crystal & space group & system & functional & calculated VBM–CBM gap [eV] & experiment \\
\hline
Al5Co4Ir (1 0 0) surface & Cmmm & 8.1 Å thick layer & HSE06 & 0.00 & - \\
TaPt & P4/nmm & (110) surface, 11.8 Å film & HSE12s & 0.00 & bulk TaPt (phase not stated): band gap = 0 eV (a metal, no gap) \\
AlV3 (0 1 0) surface & Cmmm & 8.5 Å thick layer & HSE06 & 0.00 & bulk AlV3 (A15, Pm-3n): band gap = 0 eV (a metal, no gap) \\
YIn6 & - & (100) film, about 10 Å thick, with Ga for the outermost In & HSE06 & 0.00 & - \\
MgSrCl4 & Cmmm & - & WC & 4.24 & - \\
TlBaSb (11-20) surface & P63mc & 9.7 Å thick layer & PBEsol+D3 & 0.73 & - \\
arsenic & P-3m1 & - & OFR2 & 0.00 & As (amorphous): band gap = 1.18 eV (300 K) \\
CsCO3 & R-3c & (11-20) surface, 5.9 Å film & BEEF-vdW & 0.00 & - \\
BaSr2FeSn2O9 & P-3m1 & - & HISS & 0.00 & - \\
V3B3C (0 0 1) surface & Cmcm & 5.9 Å thick layer & r²SCAN+D3(BJ) & 0.00 & - \\
HfTi4C2N3 & C2/m & (001) surface, 19.3 Å film & HSE06 & 0.00 & - \\
AuMoV2 (1 1 0) surface & P4/mmm & 6.6 Å thick layer & vdW-DF3-opt1 & 0.00 & - \\